Simulation summary

Task: estimate the r2SCAN+U result for AuNp(PO4)2 (P-1).
Answer: minimum phosphorus–oxygen bond distance d_min 1.50 Å, minimum gold–oxygen bond distance d_min 2.00 Å and minimum neptunium–oxygen bond distance d_min 2.14 Å

Task: estimate the r2SCAN+rVV10 result for Er2Te5O13 (P-1).
Answer: minimum tellurium–oxygen bond distance d_min 1.86 Å and minimum erbium–oxygen bond distance d_min 2.17 Å